First-principles data

Task: estimate the r2SCAN+rVV10 result for C$_{24}$H$_{32}$CoN$_{10}$O$_{10}$ [P$\bar{1}$, no. 2].
Answer: magnetisation 0.051 T